DFT results

In2Ga2AlSb5 in No. 44
functional: GGA-PBEsol
enthalpy of formation: -0.09 eV per atom

La2CoSn in No. 160
functional: BEEF-vdW
mean atomic volume: 26.3 Å³ per atom

TaNb2 in No. 227
functional: GGA-PBEsol
mean atomic volume: 18.1 Å³ per atom

Ta2Nb2Fe in I4/mmm
functional: r²SCAN
mean atomic volume: 16.5 Å³ per atom